Computed values

Formula, Symmetry, Case, Theory, Volume [Å³/atom]
orthorhombic V2CoAl, Immm, -, GGA-PBEsol, 12.2
monoclinic HfZr3Se12, Cm, -, r2SCAN+D3(BJ), 23.9
Pd10Au2SeS, I4/mmm, +1% uniaxial strain along [001], r2SCAN meta-GGA, 16.0
orthorhombic Ru3Ni, Pmm2, -, MACE-MPA-0 (machine-learned potential), 13.2